Calculated properties

supported W_6 cluster on bare IrO2(110), lowest-energy 3D or upright configuration; r2SCAN+rVV10 (remark: may include a change of the surface itself; the thin slab distorts); shortest W-W distance within the cluster 2.46 Å; shortest distance to a surface O atom 1.92 Å; net Bader charge on the cluster 4.73 e; net Hirshfeld spin moment on the cluster 2.1 μB; adhesion energy against the free cluster frozen in this shape (positive if bound) 23.51 eV
supported W_4 cluster on bare hex-La2O3(0001), lowest-energy 3D or upright configuration; r2SCAN+rVV10; shortest W-W distance within the cluster 2.44 Å; shortest distance to a surface O atom 2.02 Å; net Bader charge on the cluster 0.37 e; net Hirshfeld spin moment on the cluster 0.4 μB; adhesion energy against the free cluster frozen in this shape (positive if bound) 5.89 eV